First-principles data

Q: What does r2SCAN with HSE06 band edges give for the point defect Ag$_{i}$ in β-Si$_3$N$_4$ (remark: a lower state may be missing; a charge may not be stable; such peaks were too low in GaN)?
A: The emission peak if radiative (hole capture at charge 0) is 3.59 eV.

Q: What does HISS give for an N vacancy in the near-interface region of a SiO$_2$/Si$_3$N$_4$ heterostructure (distance to interface 2 = 0.3 Å, in a-Si$_3$N$_4$, Si coordination number 3) (remark: one site in one model; a metastable level in HSE06; the same calculation in HSE06 missed its lab check)?
A: The transition level above valence band of amorphous Si3N4 (+1/0) is 3.88 eV and the transition level above valence band of amorphous Si3N4 (0/-1) is 2.53 eV.

Task: estimate the HISS result for a Ga dangling bond (backed by three N) with added F near the interface of SiO2 on the polar faces of Al0.25Ga0.75N (interface 1: metal-face Al$_{0.25}$Ga$_{0.75}$N(0001)/SiO$_2$, 0.5 Å into Al$_{0.25}$Ga$_{0.75}$N) (remark: one site in one model; the site was built around H, so may be tight; a lower structure may be missing; the passivant doesn't stay bonded at the defect; the defect moves or rebonds away from this site; not checked against measurements).
Answer: passivation reaction energy (negative if exothermic) exchanging atoms with F2 molecules (Fermi level at mid-gap of Al0.25Ga0.75N) -4.42 eV and passivation reaction energy (negative if exothermic) from HF, releasing 1/2 H2 (Fermi level at mid-gap of Al0.25Ga0.75N) -1.38 eV

Task: estimate the r2SCAN + T-matrix and Boltzmann transport result for the point defect Al$_{Ga}$ in beta-Ga$_2$O$_3$ (tetrahedral Ga site, neutral, 1e20 defects/cm³, 300 K, relaxation-time approximation) (remark: this method missed its lab check).
Answer: phonon frequency (below which 50% of the heat is carried) 2.2 THz and phonon mean free path (below which 50% of the heat is carried) 86 nm

Q: What does r2SCAN+rVV10 give for polar orthorhombic (Pca21) HfO2 with Ti on 6.25% of the cation sites ((001) film at 0% biaxial strain, one quasi-random Hf30Ti2O64 cell, single domain, axis 1 the long one and 3 along the polarization as counted from fluorite) (remark: not checked against measurements)?
A: The elastic constant C11 is 377 GPa, the elastic constant C22 is 409 GPa, the elastic constant C33 is 401 GPa, the elastic constant C23 is 127 GPa, the elastic constant C13 is 102 GPa and the elastic constant C12 is 140 GPa.

Q: What does RPBE give for an Ir self-adatom on Ir(111) with 25 at.% Ru in the outermost layer (remark: the same calculation in r2SCAN+rVV10 missed its lab check on metal adatoms; the added element's arrangement is assumed)?
A: The adsorption energy from the free atom (negative if bound) is -4.835 eV.

Task: estimate the PBEsol on HSE06 geometries result for the point defect Cr$_{Si}$ in c-Si (charge -1, spin 3/2, about C3v symmetry, nucleus: Si with 3 Si at 2.32 to 2.36 Å and 1 Cr at 2.43 Å, 2.43 Å from the atom with the most spin, mean of 3 alike).
Answer: net spin on the atom (in its Voronoi cell) -0.057 electrons

Q: What does PBE0-D3(BJ)//ωB97X-D3(BJ) give for the dissociative (e,2e) reaction of gas-phase WBr5 leading to neutral WBr4 and the Br⁺ ion (remark: not checked against measurements)?
A: The thermochemical threshold energy at 0 K is 13.84 eV.

Q: What does r2SCAN give for Al$_2$Au (Fm$\bar{3}$m, No. 225) (fluorite, sheared on the (001) plane in the [100] direction, all other stresses relaxed to zero)?
A: The strain energy (at 1.4% shear strain) is 0.6 meV/atom, the strain energy (at 3.5% shear strain) is 3.6 meV/atom, the strain energy (at 7% shear strain) is 14.2 meV/atom, the strain energy (at 10.5% shear strain) is 29.8 meV/atom and the strain energy (at 14% shear strain) is 48.1 meV/atom.

Q: What does ωB97M-V//r2SCAN+rVV10 give for TiF4 adsorbed on amorphous Al2O3 with 7.2 OH per nm² (coverage 0.90 per nm², intact) (remark: not checked against measurements; partly dissociated, with a bond stretched by over 18%; one small patch, and a learned potential made the glass; the surface is metastable, as it has a lower form; a bond of the surface opens)?
A: The adsorption energy (negative if bound) is -1.78 eV.

Q: What does scalar-relativistic r2SCAN give for an isolated neutral Cu–Xe atom pair (lowest-energy state found, ratio of the interatomic potential to the unscreened nuclear repulsion) (remark: not checked against measurements)?
A: The screening function (1.3 Å apart) is 0.00245, the screening function (1.4 Å apart) is 0.00172, the screening function (1.5 Å apart) is 0.00120, the screening function (1.6 Å apart) is 0.000825, the screening function (1.8 Å apart) is 0.000371 and the screening function (2 Å apart) is 0.000150.

Task: estimate the LAK on r2SCAN geometries result for an O atom (bonded to 1 In and 3 Zn at 1.94 to 2.28 Å) in a-InZnO (In:Zn = 1:1) (melt-quench model no. 4, without defects) (remark: such values missed their lab check; a learned potential made the glass).
Answer: quadrupole coupling C_Q of ¹⁷O -1.51 MHz

Q: What does r2SCAN with half a core hole give for the mean spectrum of 8 random O atoms in In-Ga-Zn oxide (amorphous, 1:3:2 metal atomic ratio) (defect-free quenched configuration #3, spectral broadening 1 eV, measured ZnO peak used as the energy calibration standard) (remark: not checked against measurements; a learned potential made the glass)?
A: The peak cross-section of the O K-edge absorption (1st of 3 peaks) is 0.99 Mb, the peak cross-section of the O K-edge absorption (2nd of 3 peaks) is 0.90 Mb and the peak cross-section of the O K-edge absorption (3rd of 3 peaks) is 0.85 Mb.

Task: estimate the scalar-relativistic r2SCAN result for an isolated pair of neutral Cu and Sb atoms (lowest electronic state found, the interaction energy over the bare nuclei's repulsion) (remark: not checked against measurements).
Answer: screening function (0.3 Å apart) 0.128, screening function (0.35 Å apart) 0.101, screening function (0.4 Å apart) 0.0806, screening function (0.45 Å apart) 0.0648, screening function (0.5 Å apart) 0.0513 and screening function (0.6 Å apart) 0.0330

Task: estimate the rev-vdW-DF2 result for Sn-site Sb in free-standing 1T-SnSe$_2$ single layer (remark: such values missed their lab check).
Answer: transition level above valence band (+1/0) 0.10 eV, transition level below conduction band (+1/0) 0.61 eV, transition level relative to the vacuum level (+1/0) -6.07 eV, transition level above valence band (0/-1) 0.64 eV, transition level below conduction band (0/-1) 0.07 eV and transition level relative to the vacuum level (0/-1) -5.53 eV

Q: What does r2SCAN give for an O atom (bonded to 2 Ga and 1 Zn; 2.79 Å from the defect) at an O vacancy holding one H (charge +1; as H on metal; the missing O was bonded to 3 Ga; nearest metals Ga at 1.9 Å, Ga at 2.4 Å, Ga at 2.6 Å, Ga at 3.0 Å and Zn at 3.3 Å) in a-GaZnO (Ga:Zn = 2:1) (remark: such values missed their lab check; a learned potential made the glass; includes a lasting rearrangement of the glass)?
A: The quadrupole coupling C_Q of ¹⁷O is -4.24 MHz and the field-gradient asymmetry η is 0.85.

Q: What does binary-encounter-Bethe (BEB) theory on Hartree-Fock orbitals with an ωB97M-V threshold give for gaseous BH(CO) (name: carbonylhydridoboron) (remark: not checked against measurements)?
A: The total electron-impact ionization cross section at 10 eV is 0.0828 Å², the total electron-impact ionization cross section at 12 eV is 0.397 Å², the total electron-impact ionization cross section at 15 eV is 0.813 Å², the total electron-impact ionization cross section at 20 eV is 1.67 Å², the total electron-impact ionization cross section at 30 eV is 3.24 Å² and the total electron-impact ionization cross section at 50 eV is 4.62 Å².

Q: What does rev-vdW-DF2 give for B migration (inward) at CoSi$_2$(111) (Si termination) (2.0 B atoms per nm², from the lowest-energy adsorption site to the lowest-energy subsurface site at depth ≤ 2.58 Å) (remark: not checked against measurements; the thin clean slab is slightly more stable with its upper planes slid)?
A: The overall barrier (without zero-point energy) is 1.35 eV, the zero-point correction to the barrier is 0 eV and the rate prefactor (300 °C) is 4.5e+12 s⁻¹.

Q: What does r2SCAN+rVV10 give for a single NO molecule on a pristine freestanding hexagonal SiO$_2$ bilayer (in its physisorption well on the way out)?
A: The distance of its centre of mass from the sheet's mid-plane is 4.34 Å, the angle between the line from the molecule's N to its O and the normal that points away from the sheet is 49 degrees, the Bader charge of the molecule is 0.00 e, the shortest distance from the molecule's N to the sheet's O is 3.15 Å, the shortest distance from the molecule's O to the sheet's O is 3.16 Å and the N-O bond length in the molecule is 1.158 Å.

Q: What does PBEsol give for chemical (antisite) disorder in Al$_3$Pd$_2$ (P$\bar{3}$m1, No. 164) (S$_{LRO}$ = 0.75, versus 1 for the ordered crystal and 0 for random site occupancy)?
A: The shortest distance from Pd to the nearest Pd is 2.62 Å, the shortest distance from Pd to the nearest Al is 2.38 Å and the shortest distance from Al to the nearest Al is 2.53 Å.

Q: What does HSE06 give for an In atom (bonded to 4 P at 2.53 Å; 2.1 Å into the In0.5Ga0.5P from the interface) in a stack of In$_{0.5}$Ga$_{0.5}$P/GaAs(001) with the In$_{0.5}$Ga$_{0.5}$P coherently strained to the substrate (remark: one small model of the interface; the alloy is an ordered stand-in)?
A: The intrinsic-atomic-orbital (IAO) charge of In (ground state) is 0.30 e.

Task: estimate the transition-state theory on r2SCAN+rVV10 result for the reaction HfCl4 → HfCl4* (between the inhibitors) at a full inhibitor layer of (dimethylamino)trimethylsilane (bound by SiMe3(NMe2) → SiC5H14N* + ½ H2; 2.0 per nm²) on pristine Co(0001) (1.47 nm² periodic slab, gas held at 10 Pa) (remark: not checked against measurements; from a constrained structure, not a true saddle; the inhibitors move aside, over an unknown barrier; the product can fall back, so it assumes a further step that takes 1 s; the top may be a constrained point on the way into the layer; with estimated vibrations).
Answer: log10 of the net rate per site in s⁻¹, ignoring competing reactions (150 °C) 4.1, log10 of the net rate per site in s⁻¹, ignoring competing reactions (250 °C) 3.7 and log10 of the net rate per site in s⁻¹, ignoring competing reactions (350 °C) 2.7

Task: estimate the r2SCAN with HSE06 band edges result for the point defect Ir$_{Al}$ in 2H-AlN.
Answer: zero phonon line (electron capture at charge +1) 3.16 eV, relaxation energy (electron capture at charge +1) 0.63 eV, mean phonon energy (electron capture at charge +1) 88 meV, lower bound on the Huang Rhys factor (electron capture at charge +1) 7.2, classical barrier to nonradiative capture (electron capture at charge +1) 2.55 eV and emission width at 300 K (electron capture at charge +1) 0.57 eV

Task: estimate the HSE06 result for Sc/F co-substituted tetragonal HfO$_2$ of space group P42/nmc, with Sc on 12.5% of cation sites and F on 6.25% of anion sites (relaxed lattice parameters and positions (zero stress), one Hf$_{28}$Sc$_4$O$_{60}$F$_4$ SQS, no configurational averaging) (remark: the same calculation in r2SCAN+rVV10 missed its lab check; the tetragonal cell is distorted, and is tetragonal only on average).
Answer: mean static permittivity (at fixed strain) 24.8, lowest principal static permittivity (at fixed strain) 18.8, middle principal static permittivity (at fixed strain) 26.4 and highest principal static permittivity (at fixed strain) 29.2